DFT results

Mn6Sn4C (P63/mmc)
functional: DFT (PBE)
average volume per atom: 16 Å³ per atom

HgBa2Ca2Zn3O8 (P4/mmm), +1.6% uniaxial strain along [100]
functional: DFT (PBEsol)
average volume per atom: 15 Å³ per atom